First-principles data

aqueous [Ce(C6H4O2)(OH)(H2O)4], distorted pentagonal bipyramidal, doublet, ligand bound by 2 phenolic O; ligand, in any protonation state: catecholate / B3LYP-D4/C-PCM with no outer waters / bond length from Ce to the ligand's phenolic O: 2.389 Å / bond length from Ce to hydroxide: 2.259 Å / shortest bond length from Ce to water: 2.667 Å / longest bond length from Ce to water: 2.702 Å